Crystal & Symmetry & Case & Functional & Remark & Result \\
\hline
zinc blende GeSi & F-43m & As$_{Si}$ defect, with the pure elements as reservoirs & hybrid DFT (HSE06) & not checked against measurements & E$_{form}$ (E$_{F}$ at midgap) 0.31 eV; thermodynamically stable charge state at E$_{F}$ = E$_{VBM}$ + E$_{g}$/2 1 e; defect formation energy ΔH$_{D}$,q (q = +1, E$_{F}$ = E$_{V}$) -0.24 eV; defect formation energy ΔH$_{D}$,q (q = 0, E$_{F}$ = E$_{V}$) 0.85 eV \\
zinc blende AlAs & F-43m & K$_{i}$ defect, with the pure elements as reservoirs & hybrid DFT (HSE06) & a lower state may be missing; not checked against measurements & E$_{form}$ (E$_{F}$ at midgap) 2.82 eV; thermodynamically stable charge state at E$_{F}$ = E$_{VBM}$ + E$_{g}$/2 1 e; defect formation energy ΔH$_{D}$,q (q = +1, E$_{F}$ = E$_{V}$) 1.78 eV \\